First-principles data

| crystal | symmetry | case | functional | remark | result |
|---|---|---|---|---|---|
| titanium dioxide(B) | C2/m | interstitial hydrogen (H_i) | r2SCAN with HSE06 band edges | further charges may be stable | zero phonon line (hole capture at charge 0) 4.00 eV; relaxation energy (hole capture at charge 0) 0.58 eV; mean phonon energy (hole capture at charge 0) 93 meV; lower bound on the Huang Rhys factor (hole capture at charge 0) 6.2; classical barrier to nonradiative capture (hole capture at charge 0) 5.07 eV; emission peak if radiative (hole capture at charge 0) 3.42 eV |
| Lu2Ti4O11 | C2/c | - | r2SCAN with HSE06 band edges | only lower bounds | p type limit above valence band 1.89 eV; n type limit below conduction band 0.00 eV |